Task: estimate the HSE06 on r2SCAN+rVV10 geometries result for a bilayer of H-WSTe (S-W-Te from the bottom) in AbA BaB stacking (stacking listed bottom to top, anions in uppercase) (remark: not checked against measurements).
Answer: zone-center VBM energy with the top-side vacuum level set to zero -3.210 eV, contribution of layer 1 from the bottom to the valence band maximum 98 %, contribution of layer 2 from the bottom to the valence band maximum 2 %, conduction band edge at K with respect to the vacuum level above the slab -2.908 eV, share of the CBM partial charge density in layer 1 from the bottom 0.00 % and share of the CBM partial charge density in layer 2 from the bottom 100 %

Task: estimate the DFT (LDA) result for a bilayer of GaSe-type GaInS2 (S-Ga-In-S from the bottom) on ZrS2 in AbC BaaB stacking (site order bottom to top, uppercase = anion, coherently strained layers) (remark: not checked against measurements).
Answer: valence band edge referenced to the upper vacuum level -6.674 eV and E$_{CBM}$ w.r.t. the vacuum above the top surface -5.976 eV